First-principles data

We ran PET-OMAD-S+D3(BJ) (machine-learned potential) on hexagonal antiperovskite Ba3NSb (P63/mmc) and found that its cell volume per atom is 30 Å³/atom.
When NbMoAl₆ (P4/mmm, tetragonal) is calculated with SOGGA, the cell volume per atom is 15 Å³/atom.
When Ti₅S₄ (I4/m, tetragonal) is calculated with PET-OMat-S (machine-learned potential), the cell volume per atom is 17 Å³/atom.
When SrMg2Pb2 (I4/mmm) is calculated with HISS, the cell volume per atom is 31 Å³/atom.
When CaScPt₂Zn (I-4m2, tetragonal) is calculated with r²SCAN, the cell volume per atom is 20 Å³/atom.
When TaNb₂Cr₂Mo (Cmmm, orthorhombic) (biaxial ε∥ = +2.4%, (010) plane) is calculated with HSE06, the cell volume per atom is 16 Å³/atom.
When WMnFeAl (F-43m, cubic) (biaxial ε∥ = +2%, (001) plane) is calculated with optB88-vdW, the cell volume per atom is 13 Å³/atom.
We ran SevenNet-0 (machine-learned potential) on MgSc₂SnO₆ (R3, rhombohedral) and found that its cell volume per atom is 12 Å³/atom.